Calculated properties

Formula	Space group	Functional	Enthalpy of formation [eV per atom]
Zn2Ge3O8	C2/m	r2SCAN	-1.7
Mg3ReH7	P63/mmc	r2SCAN	-0.3
SnTaO3	C2	r2SCAN	-2.4
α-zirconium nitride iodide	Pmmn	r²SCAN+rVV10	-1.7
AgZnPS4	Pna2_1	r2SCAN	-0.5
Ca3La3(BO3)5	P63mc	r2SCAN	-3.3
CsPbPO4	Pnma	r2SCAN	-2.2
LaBi5O9	Cm	r²SCAN+rVV10	-1.7